DFT results

crystal  symmetry  case  method  remark  result
Zr2S  P63/mmc  Hf substituting for Zr, 1 in 16  r²SCAN  -  lattice constant a 3.442 Å; lattice constant c 11.91 Å; mean distance from the doped site to its 3 nearest neighbours 2.640 Å; change in volume per atom -0.328 %
ordered CdSe0.5Te0.5 (010)  Cm  6.7-Å-thick slab  HSE  -  electron affinity 3.61 eV
Y3ScO6  Cmc21  F(i)^0, supercell size: 40 atoms  r²SCAN  -  largest shift of a host atom 0.929 Å
BeZn3Te4 (100)  I-42m  14.9-Å-thick slab  HSE  -  computed band gap 1.76 eV
hcp Al  P63/mmc  -  GGA-PBEsol  -  density of states within about 0.4 eV of the Fermi level 0.426 states/eV per atom
VMnAl2  F-43m  -  HLE16  -  computed smallest direct gap 0.448 eV
KAg3Te2 (100)  C2/m  15.7-Å-thick slab  TM  -  electron affinity 3.65 eV
W5Ag2  C2/m  (100) surface, 9.2 Å film  HSE12s  -  work function 4.35 eV
MgNiO2  Pmmm  Cl(O) (next to 4 Mg and 2 Ni), 1 in every 24 substituted  GGA-PBEsol  -  computed widest gap near the Fermi level 0.652 eV; computed gap between filled and empty levels 0.000 eV
Ti5CuSb2  C2/c  Sb(Cu)^0, supercell size: 32 atoms  GGA-PBEsol  -  density of states within about 0.4 eV of the Fermi level 1.053 states/eV per atom
TaAlSi  -  thin film exposing the (0001) face, thickness ~11 Å, In replacing the outermost Al atoms  DFT-LDA  -  density of states within about 0.2 eV of the Fermi level 0.496 states/eV per atom
Ba5Sr4Mg (101)  P4/mmm  12.9-Å-thick slab  HSE  doubtful  density of states within about 0.2 eV of the Fermi level 1.291 states/eV per atom
ordered In0.25Ga0.75P0.75Sb0.25  Pm  -  HSE  -  computed band gap 0.61 eV
NaLaHf2O6  Imm2  Sb substituting for Hf, 1 in 8  HSE  doubtful  net spin moment of the cell 0.500 μB; largest spin moment on one atom 0.184 μB
SrHfSb2  R-3m  -  r²SCAN  -  lattice constant a 4.288 Å; lattice constant c 22.66 Å; density 7.034 g/cm³; mean distance to the nearest neighbour 3.034 Å; shortest distance between two atoms 2.945 Å
BiSbP2Te6  Cm  -  OFR2  doubtful: it includes the strain energy of another functional's geometry  energy of mixing from SbPTe3 and BiPTe3 in the C2/m structure 0.794 meV/atom
ZrTi5BSb2  Amm2  -  r²SCAN  -  density of states within about 0.4 eV of the Fermi level 0.539 states/eV per atom; energy of mixing from Ti6BSb2 and Zr6BSb2 in the P-62m structure -10.16 meV/atom
Ti4W (001)  P21/m  20.7-Å-thick slab  GGA-PBEsol  -  work function 3.49 eV
ordered La2AsTe0.5S0.5  Imma  V(Te)^0, 32-atom supercell, referenced to the pure elements  rMS-RPBEl  doubtful: it includes the strain energy of another functional's geometry  formation energy 3.77 eV
Mg2YAs2  P-3m1  -  HSEsol  -  computed band gap 0.00 eV
GaAl2As3  Cmc21  (100) surface, 12.0 Å film  DFT-LDA  -  ionization potential 5.45 eV
TiCo6Si6  P6/mmm  -  r²SCAN  -  computed band gap 0.00 eV
Ti3In2  -  thin film exposing the (10-11) face, ~8 Å slab cut parallel to {411} of the cubic parent structure, with Al occupying the outermost In sites  HSE  doubtful  work function 4.11 eV
Au3Ag (0001)  P63/mmc  4.8-Å-thick slab  MS0  -  surface energy 0.77 J/m²